DFT results

[PET-OMat-S (machine-learned potential)] TiNiGeV (Pmn21), (100) surface, 8.4 Å film: γ_surf = 1.69 J/m²
[HSE06@PBE] vacancy-ordered double perovskite Rb2TeCl6 (111), film thickness 6.1 Å: calculated direct band gap = 3.812 eV
[DFT (PBE)] tetragonal RbFe2Bi2 (101) (I4/mmm, tetragonal), film thickness 7.0 Å (remark: doubtful: it includes the strain energy of another functional's geometry): γ_surf = 0.58 J/m²
[DFT (PBE)] Mo: density of states within about 0.2 eV of the Fermi energy = 0.625 states/eV per atom, ⟨v_F⟩ = 7.846 10⁵ m/s